Calculated properties

At the GGA-PBE level, TiAs in No. 225 ((001) plane strained biaxially by -4.5%, remaining dimensions unchanged) shows an electronic density of states near the Fermi level (within about 0.2 eV) of 0.703 states/eV per atom, an avg. Fermi velocity vF of 4.710 10⁵ m/s, an E(ε) − E(0) of 80.77 meV atom⁻¹ and a ⟨σ∥⟩ (tension positive) of -18.73 GPa.
At the DFT-LDA level, BaSrW2O6 in Fm-3m shows an electronic density of states near the Fermi level (within about 0.2 eV) of 0.314 states/eV per atom.
At the SCAN level, SnTi3 in No. 221 (under uniaxial strain of -1.5% in the [001] direction) shows an electronic density of states near the Fermi level (within about 0.2 eV) of 1.214 states/eV per atom and an avg. Fermi velocity vF of 1.905 10⁵ m/s.
At the GGA-PBE level, PdAgCuBi in P3m1 (on the lattice of PdAgCuIn) shows an electronic density of states near the Fermi level (within about 0.2 eV) of 0.332 states/eV per atom.